First-principles data

A C atom (bonded to 3 Si at 1.77 to 1.79 Å; 2.4 Å from the defect's centre; 1.0 Å into the 4H-SiC from the interface at the Si face (0001) of 4H-SiC) at a Si vacancy with added 2 H (charge -2; 3.4 Å into the 4H-SiC from the interface at the Si face (0001) of 4H-SiC) in a stack of SiO2 on the (0001) and (000-1) surfaces of 4H-SiC was studied in PBEsol ΔSCF on HSE06 geometries (remark: atoms' shifts narrowly missed their lab check; one small model of the interface), where its C 1s core-level shift relative to the mean binding energy inside defect-free 4H-SiC equals -2.26 eV, its C 1s initial-state shift with respect to the average binding energy in the interior of the 4H-SiC without the defect equals -2.34 eV and its C 1s final-state shift with respect to the mean line in the interior of pristine 4H-SiC equals 0.08 eV. Within r²SCAN+rVV10, an unsupported 6-cation-layer (111) slab cleaved from ferroelectric o-HfO2 (Pca21) (polarization along c, 1 OH⁻ added on the face P points toward and 1 H⁺ on the face it points away from, 2 La replacing Hf with 1 O vacancy per 45 Å² cell, dopants in the first cation layer of the face P points away from) (remark: not checked against measurements; includes a lasting rearrangement of the host) is found to have an average bond-vector distortion on doping, cation layer 1 counted from the P⁺ face of 0.00 Å, an average bond-vector distortion on doping, cation layer 2 counted from the P⁺ face of 0.00 Å, an average bond-vector distortion on doping, cation layer 3 counted from the P⁺ face of 0.02 Å, an average bond-vector distortion on doping, cation layer 4 counted from the P⁺ face of 0.11 Å, an average bond-vector distortion on doping, cation layer 5 counted from the P⁺ face of 0.61 Å and an average bond-vector distortion on doping, cation layer 6 counted from the P⁺ face of 0.80 Å. Within r²SCAN+rVV10//rev-vdW-DF2, the reaction WO2Cl2* + Si* → WO2Cl* + SiCl* on Si-terminated tetragonal WSi2(112) precovered with 12.9 O per nm² (slab cell with a surface area of 1.24 nm²) (remark: the same calculation in rev-vdW-DF2 missed its lab check on clean surfaces' barriers; the surface itself rearranges; the layer rearranges into a higher form than its reference, and a lower one may exist; an adsorbed state may be short-lived; the barrier may be far too high, as the path may not begin at the reactant's lowest pose; may include a further rebuilding of the surface; only an estimate, as no saddle converged) is found to have a reverse Ea relative to isolated adsorbed products of 4.56 eV. Within r2SCAN, one sulfur atom captured by a single vacancy in aluminum (Fm-3m) (S in 9-fold Al coordination) (remark: rough, from a coarse k-mesh) is found to have a defect relaxation volume of 3.6 Å3. Within r2SCAN, an O atom (bonded to 1 In and 3 Zn; 3.09 Å from the defect) at two interstitial H from a split H2 (charge 0; as one H on metal and a hydroxyl; the metals nearest to either H are Zn at 1.7 Å, Zn at 1.8 Å, In at 2.7 Å, Zn at 2.7 Å and Zn at 2.7 Å) in amorphous mixed oxide of indium, gallium and zinc in the atomic proportions 5:1:6 (remark: such values missed their lab check; a learned potential made the glass; the sign means little, as η is near 1) is found to have a ¹⁷O QCC (C_Q) of 2.81 MHz and an asymmetry parameter of the nuclear quadrupole interaction of 0.97. a Ge dangling bond backed by two Ge and one O, with the dangling-bond Ge swapped for Sb, near the HfO2 interface on Ge(001) (depth 0.3 Å in the Ge, lower (001) face against HfO2, interface 2) was studied in HSE06 (remark: one site in one model; not checked against measurements), where its passivation reaction energy (negative if exothermic) exchanging atoms with rhombohedral Sb and Ge (Fermi level at mid-gap of Ge) equals -0.39 eV. An O atom (neighbours Ga at 1.83 Å (which has 4 O), In at 2.07 Å (6 O), In at 2.21 Å (6 O)) in amorphous In-Ga-Zn oxide (In:Ga:Zn = 2:3:1) (defect-free, quenched sample 3, 1 eV broadening, energy scale calibrated to ZnO's measured peak) was studied in r²SCAN with a full core hole (remark: not checked against measurements; a learned potential made the glass), where its O K-edge XANES peak height (absolute cross section, peak 1 of 3) equals 0.80 Mb, its oxygen K-edge photoabsorption cross section at peak 2 of 3 equals 1.16 Mb and its σ_peak (O K-edge XAS, peak 3 of 3) equals 0.35 Mb. Within CCSD(T)//ωB97X-D3(BJ), the protonolysis of SiH2(N(CH3)2)(OH) by H2O in the gas phase, yielding SiH(N(CH3)2)(OH)2 and H2 is found to have an enthalpy change of the reaction at 298 K of -107.7 kJ/mol.